trigonal ScRh3Al2 (P-3m1, no. 164) was studied in r²SCAN, where its absorption of a small sphere in water (400 to 700 nm) equals 17 μm²/μm³ and its absorption of a small sphere in water (700 to 1350 nm) equals 5.1 μm²/μm³.
Within r²SCAN, NiPt4Cu (P4/mmm) is found to have a quadrupole coupling size (Cu) of 5.08 MHz and a highest NQR line (Cu) of 2.54 MHz.